DFT results

O-deficient site (V_O) with added Se close to the a-SiO2/a-InGaZnO4 interface, 0.8 Å into the amorphous InGaZnO4 from interface 1 by DFT-r2SCAN (remark: one site in one model; not checked against measurements) => binding energy of Se relative to a free Se atom (positive if bound), charge state +1 before and after binding 3.17 eV, binding energy of Se relative to a free Se atom (positive if bound), charge state 0 before and after binding 4.04 eV